Simulation summary

formula	symmetry	theory	calculated minimum vertical gap between the valence and conduction bands [eV]	measured
Ti₃Na₂O₇	P2₁/m, no. 11	DFT-HSE06	4.87	optical gap 3.7 eV (pristine, undoped, UV-vis diffuse reflectance)